Compound	Symmetry	System	Functional	Remark	E_f [eV]
monoclinic Ti₃Cu₂O₈	C2/m	neutral lithium interstitial, vs. pure elements, 26 atoms/cell	DFT-HSE06	not the ground state; doubtful: it includes the strain energy of another functional's geometry	-1.95